{"compound": "dehydrated amorphous SiO2 with 1.4 free OH groups per nm² and strained, exposed Si atoms", "system": "reaction HfCl4 → HfCl3* + Cl*, 1.45 nm² cell, gas at 10 Pa", "method": "transition-state theory on r2SCAN+rVV10", "remark": "this method missed its lab check on sticking probabilities; one patch of a glass that a learned potential made; other bonds change too; the slab has a lower form; with estimated vibrations", "log10 of the net rate per site in s⁻¹ at 150 °C, ignoring competing reactions": -2.9, "log10 of the net rate per site in s⁻¹ at 250 °C, ignoring competing reactions": 0.1, "log10 of the net rate per site in s⁻¹ at 350 °C, ignoring competing reactions": 0.7, "log10 of the net rate per site in s⁻¹ at 450 °C, ignoring competing reactions": 0.6}
{"compound": "bare W(110)", "system": "reaction Hf(NMe2)4 → C8H23HfN4* + H* (by C-H scission; Hf(NMe2)4 = tetrakis(dimethylamido)hafnium) at a full inhibitor layer of butyltrihydroxysilane (bound by Si(nBu)(OH)3 → SiC4H11O3* + ½ H2; 5.4 per nm²), 1.48 nm² cell, gas at 10 Pa", "method": "transition-state theory on rev-vdW-DF2//r2SCAN+rVV10", "remark": "not checked against measurements; from a constrained structure, not a true saddle; includes a rearrangement of the surface; other bonds change too; the final products' energy is unknown; the inhibitors move aside, over an unknown barrier; with estimated vibrations", "log10 of the net rate per site in s⁻¹ at 150 °C, ignoring competing reactions": -102.6, "log10 of the net rate per site in s⁻¹ at 250 °C, ignoring competing reactions": -84.3, "log10 of the net rate per site in s⁻¹ at 350 °C, ignoring competing reactions": -71.8}
{"compound": "bare Ru(0001)", "system": "reaction [C6H17N2Si]* + Ru(cymene)(chd) → [C6H17N2Si]Ru(cymene)* + chd (Ru(cymene)(chd) = (1,3-cyclohexadiene)(p-cymene)ruthenium) at a full inhibitor layer of bis(dimethylamino)dimethylsilane (bound by SiMe2(NMe2)2 → SiC6H17N2* + ½ H2; 1.9 per nm²), 1.57 nm² cell, gas at 10 Pa", "method": "transition-state theory on r2SCAN+rVV10", "remark": "not checked against measurements; no saddle was found; the products lie above the transition state; with estimated vibrations", "log10 of the net rate per site in s⁻¹ at 150 °C, ignoring competing reactions": -30.1, "log10 of the net rate per site in s⁻¹ at 250 °C, ignoring competing reactions": -24.0, "log10 of the net rate per site in s⁻¹ at 350 °C, ignoring competing reactions": -19.9}
{"compound": "clean (100) surface of copper", "system": "reaction Ru(tmm)(CO)3 → Ru(tmm)(CO)2* + CO* (Ru(tmm)(CO)3 = tricarbonyl(trimethylenemethane)ruthenium) at a full inhibitor layer of (dimethylamino)trimethylsilane (bound by SiMe3(NMe2) → SiC5H14N* + ½ H2; 2.0 per nm²), less one molecule per cell,, 1.01 nm² cell, gas at 10 Pa", "method": "transition-state theory on optB88-vdW//r2SCAN+rVV10", "remark": "not checked against measurements; the product can fall back, so it assumes a further step that takes 1 s; with estimated vibrations", "log10 of the net rate per site in s⁻¹ at 150 °C, ignoring competing reactions": 3.4, "log10 of the net rate per site in s⁻¹ at 250 °C, ignoring competing reactions": 0.3, "log10 of the net rate per site in s⁻¹ at 350 °C, ignoring competing reactions": -1.8}
{"compound": "hydroxylated wurtzite ZnO(0001) (5.6 bridging OH/nm²)", "system": "reaction O-[C3H9Si]* + MoO2Cl2 → O-MoOCl2(O[C3H9Si])* at a full inhibitor layer of (dimethylamino)trimethylsilane (bound by SiMe3(NMe2) + H* → SiC3H9* + C2H7N; 2.8 per nm²), 1.44 nm² cell, gas at 10 Pa", "method": "transition-state theory on HSE06-D3(BJ)//r2SCAN+rVV10", "remark": "not checked against measurements; from a constrained structure, not a true saddle; other bonds change too; the polar slab has an unscreened field; the top may be a constrained point on the way into the layer; with estimated vibrations", "log10 of the net rate per site in s⁻¹ at 250 °C, ignoring competing reactions": -8.5, "log10 of the net rate per site in s⁻¹ at 400 °C, ignoring competing reactions": -6.9, "log10 of the net rate per site in s⁻¹ at 550 °C, ignoring competing reactions": -5.9}
{"compound": "amorphous Si3N4 surface with 4.3 F atoms and 4.3 NH groups per nm²", "system": "reaction Ru(dmbd)(CO)3 → Ru(dmbd)(CO)2* + CO (Ru(dmbd)(CO)3 = tricarbonyl(2,3-dimethylbutadiene)ruthenium), 1.16 nm² cell, gas at 10 Pa", "method": "transition-state theory on optB88-vdW//r2SCAN+rVV10", "remark": "r2SCAN+rVV10 missed its lab check on sticking probabilities; a higher saddle may lie on the way; an unconfirmed saddle; an upper limit; its edge-sharing tetrahedra may be unusually reactive; one patch of a glass that a learned potential made; the slab has a lower form", "log10 of the net rate per site in s⁻¹ at 150 °C, ignoring competing reactions": -10.4, "log10 of the net rate per site in s⁻¹ at 250 °C, ignoring competing reactions": -8.5, "log10 of the net rate per site in s⁻¹ at 350 °C, ignoring competing reactions": -7.3, "log10 of the net rate per site in s⁻¹ at 450 °C, ignoring competing reactions": -6.3}
{"compound": "amorphous HfO2 with 6.7 OH per 100 Å² of surface", "system": "reaction O-H* + HfCpCl3 → O-Hf(C5H5)Cl2* + HCl (HfCpCl3 = trichloro(cyclopentadienyl)hafnium) at a full inhibitor layer of butanethiol (bound by BuSH + OH* → C4H9S* + H2O; 3.3 per nm²), 1.19 nm² cell, gas at 10 Pa", "method": "transition-state theory on r2SCAN+rVV10", "remark": "not checked against measurements; from a constrained structure, not a true saddle; one patch of a glass that a learned potential made; with estimated vibrations", "log10 of the net rate per site in s⁻¹ at 150 °C, ignoring competing reactions": -0.5, "log10 of the net rate per site in s⁻¹ at 250 °C, ignoring competing reactions": 0.0, "log10 of the net rate per site in s⁻¹ at 350 °C, ignoring competing reactions": -0.5}
{"compound": "clean TiN(100)", "system": "reaction Ru(tmm)(CO)3 → Ru(tmm)(CO)2* + CO* (Ru(tmm)(CO)3 = tricarbonyl(trimethylenemethane)ruthenium) at a full inhibitor layer of 1,3-diisopropylimidazol-2-ylidene (bound by IiPr → C9H15N2* + ½ H2; 1.7 per nm²), 1.78 nm² cell, gas at 10 Pa", "method": "transition-state theory on optB88-vdW//r2SCAN+rVV10", "remark": "not checked against measurements; from a constrained structure, not a true saddle; its electronic state is in doubt; the product can fall back, so it assumes a further step that takes 1 s; with estimated vibrations", "log10 of the net rate per site in s⁻¹ at 150 °C, ignoring competing reactions": -11.0, "log10 of the net rate per site in s⁻¹ at 250 °C, ignoring competing reactions": -11.5, "log10 of the net rate per site in s⁻¹ at 350 °C, ignoring competing reactions": -11.8}
{"compound": "clean (111) surface of platinum", "system": "reaction Ru(acac)2(CO)2 → Ru(acac)(CO)2* + acac* (Ru(acac)2(CO)2 = bis(acetylacetonato)dicarbonylruthenium), 1.67 nm² cell, gas at 10 Pa", "method": "transition-state theory on rev-vdW-DF2//r2SCAN+rVV10", "remark": "this method missed its lab check on sticking probabilities; a higher saddle may lie on the way; its electronic state is in doubt; the adsorbed molecule has a nearly broken bond; the product can fall back, so it assumes a further step that takes 1 s; the saddle may be that of another motion; with estimated vibrations", "log10 of the net rate per site in s⁻¹ at 150 °C, ignoring competing reactions": 0.3, "log10 of the net rate per site in s⁻¹ at 250 °C, ignoring competing reactions": 0.1, "log10 of the net rate per site in s⁻¹ at 350 °C, ignoring competing reactions": -0.1, "log10 of the net rate per site in s⁻¹ at 450 °C, ignoring competing reactions": -1.2}
{"compound": "clean (0001) surface of cobalt", "system": "reaction MoCl5 → MoCl4* + Cl* at a full inhibitor layer of ethanol (bound by EtOH → C2H5O* + ½ H2; 5.4 per nm²), 1.47 nm² cell, gas at 10 Pa", "method": "transition-state theory on rev-vdW-DF2//r2SCAN+rVV10", "remark": "not checked against measurements; a product has no bond to the surface, and might desorb; from a constrained structure, not a true saddle; the adsorbed precursor is ionized, so this holds only at about one per cell; the product can fall back, so it assumes a further step that takes 1 s; the top may be a constrained point on the way into the layer; with estimated vibrations", "log10 of the net rate per site in s⁻¹ at 250 °C, ignoring competing reactions": -2.4, "log10 of the net rate per site in s⁻¹ at 400 °C, ignoring competing reactions": -4.7, "log10 of the net rate per site in s⁻¹ at 550 °C, ignoring competing reactions": -6.4}
{"compound": "hydroxylated monoclinic ZrO2(-111), with 4.5 bridging OH per nm², carrying the product of O-H* + MoO2(acac)2 → O-MoO2(acac)* + Hacac", "system": "reaction MoO2(acac)* + H2 → MoHO(OH)(acac)*, 1.33 nm² cell, gas at 10 Pa", "method": "transition-state theory on optB88-vdW//r2SCAN+rVV10", "remark": "not checked against measurements; the product can fall back, so it assumes a further step that takes 1 s; with estimated vibrations", "log10 of the net rate per site in s⁻¹ at 150 °C, ignoring competing reactions": -18.5, "log10 of the net rate per site in s⁻¹ at 250 °C, ignoring competing reactions": -17.1, "log10 of the net rate per site in s⁻¹ at 350 °C, ignoring competing reactions": -16.2, "log10 of the net rate per site in s⁻¹ at 450 °C, ignoring competing reactions": -15.6}
{"compound": "amorphous MoO3 with an OH density of 4.1 nm⁻², as a model of native Mo oxide", "system": "reaction Ru(EtCp)2 → C14H17Ru* + H* (by C-H scission; Ru(EtCp)2 = bis(ethylcyclopentadienyl)ruthenium) at a full inhibitor layer of pyridine (bound by pyridine → C5H4N* + H*; 2.0 per nm²), less one molecule per cell,, 1.46 nm² cell, gas at 10 Pa", "method": "transition-state theory on rev-vdW-DF2//r2SCAN+rVV10", "remark": "not checked against measurements; an unconfirmed saddle; its electronic state is in doubt; one patch of a glass that a learned potential made; the product can fall back, so it assumes a further step that takes 1 s; with estimated vibrations", "log10 of the net rate per site in s⁻¹ at 150 °C, ignoring competing reactions": -23.1, "log10 of the net rate per site in s⁻¹ at 250 °C, ignoring competing reactions": -21.3, "log10 of the net rate per site in s⁻¹ at 350 °C, ignoring competing reactions": -20.1}
{"compound": "Si(100)-(2×1), with one NH2 and one H on each dimer, and every NH2 on the same side of the row", "system": "reaction N-H* + Ru(tmm)(CO)3 → N-Ru(CO)3(tmm·H)* (Ru(tmm)(CO)3 = tricarbonyl(trimethylenemethane)ruthenium), 1.18 nm² cell, gas at 10 Pa", "method": "transition-state theory on rev-vdW-DF2//r2SCAN+rVV10", "remark": "this method missed its lab check on sticking probabilities; the product can fall back, so it assumes a further step that takes 1 s; the saddle may be that of another motion; with estimated vibrations", "log10 of the net rate per site in s⁻¹ at 150 °C, ignoring competing reactions": -15.5, "log10 of the net rate per site in s⁻¹ at 250 °C, ignoring competing reactions": -15.3, "log10 of the net rate per site in s⁻¹ at 350 °C, ignoring competing reactions": -15.2, "log10 of the net rate per site in s⁻¹ at 450 °C, ignoring competing reactions": -15.0}
{"compound": "amorphous Si2N2O with 1.7 NH2, 3.4 OH and 3.4 NH per nm²", "system": "reaction N-H* + Ru(EtCp)2 → N-Ru(EtCp)* + EtCpH (Ru(EtCp)2 = bis(ethylcyclopentadienyl)ruthenium) at a full inhibitor layer of (dimethylamino)trimethylsilane (bound by SiMe3(NMe2) + H* → SiC3H9* + C2H7N; 2.5 per nm²), 1.18 nm² cell, gas at 10 Pa", "method": "transition-state theory on rev-vdW-DF2//r2SCAN+rVV10", "remark": "not checked against measurements; a higher saddle may lie on the way; from a constrained structure, not a true saddle; its edge-sharing tetrahedra may be unusually reactive; one patch of a glass that a learned potential made; the slab has a lower form; with estimated vibrations", "log10 of the net rate per site in s⁻¹ at 150 °C, ignoring competing reactions": -36.1, "log10 of the net rate per site in s⁻¹ at 250 °C, ignoring competing reactions": -29.5, "log10 of the net rate per site in s⁻¹ at 350 °C, ignoring competing reactions": -25.0}
{"compound": "bare TaN(100) (cubic, distorted)", "system": "reaction aniline → NHPh* + H* (by N-H scission, on the surface's metal atoms), 1.54 nm² cell, gas at 10 Pa", "method": "transition-state theory on r2SCAN+rVV10", "remark": "this method missed its lab check on sticking probabilities; a structure isn't fully relaxed; assumes that the H is carried off; the ideal slab's distortion is peculiar to this cell; with estimated vibrations", "log10 of the net rate per site in s⁻¹ at 150 °C, ignoring competing reactions": -3.3, "log10 of the net rate per site in s⁻¹ at 250 °C, ignoring competing reactions": 0.0, "log10 of the net rate per site in s⁻¹ at 350 °C, ignoring competing reactions": 2.3, "log10 of the net rate per site in s⁻¹ at 450 °C, ignoring competing reactions": 3.8}
{"compound": "amorphous TiO2 with 4.1 OH per nm², carrying the product of O-H* + MoOCl4 → O-MoOCl3* + HCl", "system": "reaction MoOCl3* + H2 → MoHOCl2* + HCl, 1.46 nm² cell, gas at 10 Pa", "method": "transition-state theory on rev-vdW-DF2//r2SCAN+rVV10", "remark": "not checked against measurements; an unconfirmed saddle; one patch of a glass that a learned potential made; with estimated vibrations", "log10 of the net rate per site in s⁻¹ at 150 °C, ignoring competing reactions": -5.9, "log10 of the net rate per site in s⁻¹ at 250 °C, ignoring competing reactions": -3.8, "log10 of the net rate per site in s⁻¹ at 350 °C, ignoring competing reactions": -2.4, "log10 of the net rate per site in s⁻¹ at 450 °C, ignoring competing reactions": -1.4}